Calculated properties

HSE06 (relaxed in HSE06) + transition-state theory with r²SCAN prefactors predicts that vacant O site in amorphous InGaZnO4 (mean value over samples) (remark: a learned potential made the glass; not checked against measurements) has an Arrhenius activation energy of the defect diffusivity (q = +2, 100–400 °C) of 1.38 eV.